{"compound": "Nb₂VS₂Se₄", "space_group": "P3m1, no. 156", "method": "rev-vdW-DF2", "net spin moment [μB per atom]": 0.09}
{"compound": "Cs₄BeAsP", "space_group": "R3m, no. 160", "method": "PET-OMAD-S (machine-learned potential)", "E_form [eV atom⁻¹]": -0.38}